{"compound": "orthorhombic In4AsSb3", "space_group": "Pmm2", "system": "+2% (001) biaxial strain", "method": "DFT (LDA)", "remark": "doubtful: differences from other cells or methods may come from unequal k-meshes, smearings or other settings", "lowest optical phonon frequency at Γ (imaginary shown as negative) [cm⁻¹]": 38.68}